DFT results

We ran r²SCAN on an In atom (bonded to 5 O and 1 H; to 6 O without the defect; 2.03 Å from the defect) at an O vacancy holding two H (charge 0; as two H on metals; the missing O was bonded to 2 In, 1 Ga and 1 Zn; nearest metals Ga at 2.1 Å, In at 2.2 Å, Zn at 2.3 Å, In at 2.5 Å and Zn at 3.2 Å) in amorphous InGaZnO4 (a-InGaZnO4) (remark: not checked against measurements; a learned potential made the glass; with the core hole its sign may differ) and found that its initial-state In 1s core-level binding energy shift relative to the In average in the defect-free film is 0.20 eV and its initial-state In 1s core-level binding energy shift relative to the same atom in the defect-free structure is 0.28 eV.